Calculated properties

Compound	Symmetry	System	Theory	Remark	Result
Ga3Al5As4Sb4	R3m	point defect Si_Sb (site 4 of 4), 1 in 12	r²SCAN+rVV10	doubtful	total magnetization of the cell 0.250 Bohr magnetons; largest local spin magnetic moment μ_spin 0.041 Bohr magnetons
Cs4Cu2SbBi	Amm2	neutral point defect V_Sb, 32-atom cell	r2SCAN meta-GGA	-	computed widest band gap in the vicinity of the Fermi level 0.764 eV; computed occupied-unoccupied gap 0.050 eV
InGa4As3Sb2	R3m	(11-20) surface, 8.4 Å film	DFT (PBEsol)	-	surface energy γ 0.5 J/m^2
PbZnSeTe	P3m1	2D sheet, 3 layers	HSE06+D3	-	effective mass of electrons 0.16 m_0
Mg2Pd	I4/mcm	(1 0 1) surface, 6.3 Å film	HSE06 hybrid DFT	-	computed band-gap energy 0.0 eV
In3GaP3As	P3m1	neutral P vacancy (next to 4 In), 32-atom cell	r2SCAN meta-GGA	doubtful: the moment doesn't fit the electron count, so bands are partly filled on this k-mesh	total magnetization of the cell 0.668 Bohr magnetons; largest local spin magnetic moment μ_spin 0.062 Bohr magnetons
Pt8Ag	I4/mmm	neutral point defect B_i, 27-atom cell	vdW-DF3-opt2	-	mean density of states in a window of roughly ±0.4 eV centred on E_F 1.036 states/eV per atom
Hf4Zr3N7	C2/m	neutral point defect V_Zr (site 1 of 2), 42-atom cell	r2SCAN meta-GGA	-	mean density of states in a window of roughly ±0.4 eV centred on E_F 0.280 states/eV per atom
Si2CGe	Cm	neutral point defect V_Si (site 8 of 8), 48-atom cell	HSE06 hybrid DFT	-	mean density of states in a window of roughly ±0.4 eV centred on E_F 0.111 states/eV per atom
FeCoSi	Pnma	-	r2SCAN meta-GGA	-	mean density of states in a window of roughly ±0.4 eV centred on E_F 0.633 states/eV per atom; spin polarization near the Fermi level -42.81 %; largest local spin magnetic moment μ_spin 2.603 Bohr magnetons
Sb4Se3Te3	Immm	(1 0 0) surface, 8.5 Å film	HLE17	doubtful	mean density of states in a window of roughly ±0.2 eV centred on E_F 0.407 states/eV per atom
MgPdNiO4	Imma	point defect Ir_Pd, 1 in 4	r2SCAN meta-GGA	-	mean density of states in a window of roughly ±0.4 eV centred on E_F 0.204 states/eV per atom; spin polarization near the Fermi level 45.96 %; total magnetization of the cell 6.9 Bohr magnetons; largest local spin magnetic moment μ_spin 1.614 Bohr magnetons
ScIn4N5	Cm	point defect Al_In (site 4 of 4), 1 in 12	r2SCAN meta-GGA	-	cell parameter a 11.55 Å; lattice parameter b 3.491 Å; lattice constant c 8.528 Å; average of the 4 shortest interatomic distances from the doping site 1.923 Å; volume change per atom -2.668 %
SrCoZnP	P4/nmm	(1 0 1) surface, 7.0 Å film	DFT (PBEsol)	-	mean nearest-neighbour distance 2.427 Å; slab thickness between the outermost nuclei 6.072 Å; min. internuclear distance 2.091 Å
Ti3Bi	C2	neutral Ti vacancy (11-fold site), 32-atom cell, Ti-rich	PET-OMAD-S (machine-learned potential)	-	formation enthalpy 1.8 eV
TaW3S7Se	Pm	neutral point defect Se_W (next to 5 S and 1 Se), 24-atom cell	optB88-vdW	-	mean density of states in a window of roughly ±0.4 eV centred on E_F 0.376 states/eV per atom
CaLaAg4Si4	P4/mmm	point defect Sb_Si (site 1 of 2), 1 in 16	r2SCAN meta-GGA	-	cell parameter a 4.300 Å; lattice constant c 10.68 Å; average of the 5 shortest interatomic distances from the doping site 2.784 Å; volume change per atom 1.751 %
L12 Fe3Ge	-	point defect Bi_Fe, 16.7% Bi	DFT (PBEsol)	-	mean density of states in a window of roughly ±0.4 eV centred on E_F 0.974 states/eV per atom; spin polarization near the Fermi level 16.08 %; total magnetization of the cell 5.19 Bohr magnetons; largest local spin magnetic moment μ_spin 2.710 Bohr magnetons
half-Heusler HfRuSb	-	neutral point defect Hf_Sb, 24-atom cell	r2SCAN meta-GGA	-	mean outward displacement of first-shell atoms from the defect site -0.064 Å; maximum change in position of a host atom 0.064 Å
LaPtAuAl2	-	film with its surfaces parallel to the (100) planes, about 9 Å thick (on the ordered crystal's own axes), with Ga for the outermost Al	r2SCAN meta-GGA	-	mean density of states in a window of roughly ±0.2 eV centred on E_F 0.594 states/eV per atom
Mg2Y3Au2AgIn	Cm	point defect Pd_Au, 1 in 6	r²SCAN+SOC	doubtful: it includes the strain energy of another functional's geometry	substitution energy E_sub 0.3 eV
YScTaNbO8	P2	-	DFT (PBEsol)	doubtful	effective mass of electrons 2.14 m_0
La2CN3Cl	Cmmm	neutral point defect C_i, 28-atom cell, from the pure elements	r2SCAN meta-GGA	-	formation enthalpy 2.3 eV
Au5Cu6Zn	Immm	(001) surface, 5.9 Å film	HSE06 hybrid DFT	doubtful	mean density of states in a window of roughly ±0.2 eV centred on E_F 0.308 states/eV per atom
LaNi4Si	Cmmm	point defect Hf_La, 1 in 6	r2SCAN meta-GGA	-	mean density of states in a window of roughly ±0.4 eV centred on E_F 0.601 states/eV per atom
Hf2Zr2VN5	C2/m	-	HSE06 hybrid DFT	-	computed band-gap energy 0.0 eV
Cr5Al	Cmmm	-	optB86b-vdW	doubtful: it includes the strain energy of another functional's geometry	formation energy 0.0 eV/atom
IrPt3Ge4	Pm	neutral point defect V_Ir, 32-atom cell, from the pure elements	r2SCAN meta-GGA	-	formation enthalpy 1.0 eV
Y4Si3GeO14	P2_1	-	r2SCAN meta-GGA	-	V/N 12 A^3/atom
Au2CuZn4	R-3m	(0001) surface, 20.4 Å film	r²SCAN+SOC	-	mean density of states in a window of roughly ±0.2 eV centred on E_F 0.254 states/eV per atom
SrCaNiZn	R3m	(11-20) surface, 6.3 Å film	r²SCAN+rVV10	-	computed band-gap energy 0.0 eV
Y3CuO	Cmcm	(1 0 0) surface, 7.1 Å film	r2SCAN meta-GGA	-	mean nearest-neighbour distance 2.422 Å; slab thickness between the outermost nuclei 5.369 Å; min. internuclear distance 2.259 Å